Computed values

Sc₃Ni₁₁Si₄ (P6₃/mmc) / r2SCAN / CIELAB lightness 82 / CIE 1976 a* coordinate -1 / yellowness (b*) 3 / chroma in the CIE L*a*b* colour space 3
MnFeZnGa (I4̄m2) / r2SCAN / CIELAB lightness 77 / CIE 1976 a* coordinate 0.00 / yellowness (b*) 1 / chroma in the CIE L*a*b* colour space 1
MgIn₉Bi₂ (P4/mmm) / r2SCAN / CIELAB lightness 94 / CIE 1976 a* coordinate 0.00 / yellowness (b*) 0.00 / chroma in the CIE L*a*b* colour space 0.00
Zr₄GaSi (P4/mcc) / r2SCAN / CIELAB lightness 76 / CIE 1976 a* coordinate 0.00 / yellowness (b*) 1 / chroma in the CIE L*a*b* colour space 1
Y2MgSn (P4/mmm) / r2SCAN / CIELAB lightness 74 / CIE 1976 a* coordinate 2 / yellowness (b*) -2 / chroma in the CIE L*a*b* colour space 3
TiV₂B₂ (P4/mbm) / r2SCAN / CIELAB lightness 78 / CIE 1976 a* coordinate 1 / yellowness (b*) 3 / chroma in the CIE L*a*b* colour space 4
Ca₂PtAuAl₄ (Amm2) / r2SCAN / CIELAB lightness 75 / CIE 1976 a* coordinate -1 / yellowness (b*) -2 / chroma in the CIE L*a*b* colour space 2
Sc₃RuRh₂ (P4/mmm) / r2SCAN / CIELAB lightness 71 / CIE 1976 a* coordinate 10 / yellowness (b*) 8 / chroma in the CIE L*a*b* colour space 13
Ir₆Zn₅Ge (Cmmm) / r2SCAN / CIELAB lightness 72 / CIE 1976 a* coordinate -2 / yellowness (b*) -3 / chroma in the CIE L*a*b* colour space 4
CaZnSi (P63/mmc) / r2SCAN / CIELAB lightness 80 / CIE 1976 a* coordinate -4 / yellowness (b*) 12 / chroma in the CIE L*a*b* colour space 13
Ca2Cu6As5 (I4/mmm) / r2SCAN / CIELAB lightness 74 / CIE 1976 a* coordinate -1 / yellowness (b*) 5 / chroma in the CIE L*a*b* colour space 5
BaPd₂Si₄ (I4/mmm) / r2SCAN / CIELAB lightness 82 / CIE 1976 a* coordinate -1 / yellowness (b*) 14 / chroma in the CIE L*a*b* colour space 14
LaMg₂CuAu₄ (R3̄m) / r2SCAN / CIELAB lightness 85 / CIE 1976 a* coordinate 0.00 / yellowness (b*) 9 / chroma in the CIE L*a*b* colour space 9
Pd2Pt5Zn2 (C2/m) / r2SCAN / CIELAB lightness 86 / CIE 1976 a* coordinate 1 / yellowness (b*) 4 / chroma in the CIE L*a*b* colour space 4
La₄Ag₃Ga₂ (P3̄m1) / r2SCAN / CIELAB lightness 83 / CIE 1976 a* coordinate 0.00 / yellowness (b*) 8 / chroma in the CIE L*a*b* colour space 8
Ba₂LaTeO₆ (I4/m) / r2SCAN / CIELAB lightness 43 / CIE 1976 a* coordinate 0.00 / yellowness (b*) -8 / chroma in the CIE L*a*b* colour space 8
Ti₄NiInN₂ (P6̄m2) / r2SCAN / CIELAB lightness 78 / CIE 1976 a* coordinate -1 / yellowness (b*) 0.00 / chroma in the CIE L*a*b* colour space 1
Ca₄ScS₅ (I4/mmm) / r2SCAN / CIELAB lightness 40 / CIE 1976 a* coordinate -2 / yellowness (b*) -7 / chroma in the CIE L*a*b* colour space 7
TiV5Au2 (P-4m2) / r2SCAN / CIELAB lightness 82 / CIE 1976 a* coordinate -1 / yellowness (b*) 4 / chroma in the CIE L*a*b* colour space 4
Ag2Au4Zn5 (P2/m) / r2SCAN / CIELAB lightness 90 / CIE 1976 a* coordinate -1 / yellowness (b*) 4 / chroma in the CIE L*a*b* colour space 4
Ni₅SnAs (P4/mmm) / r2SCAN / CIELAB lightness 80 / CIE 1976 a* coordinate -1 / yellowness (b*) 12 / chroma in the CIE L*a*b* colour space 12
ordered MgHf₀.₅Ti₀.₅Rh₂ (P4/mmm) / r2SCAN / CIELAB lightness 70 / CIE 1976 a* coordinate 7 / yellowness (b*) -9 / chroma in the CIE L*a*b* colour space 11
WAl (Fd-3m) / r2SCAN / CIELAB lightness 80 / CIE 1976 a* coordinate 3 / yellowness (b*) 12 / chroma in the CIE L*a*b* colour space 13
Rh₄Zn₃Ga (I4/mmm) / r2SCAN / CIELAB lightness 75 / CIE 1976 a* coordinate -2 / yellowness (b*) -2 / chroma in the CIE L*a*b* colour space 3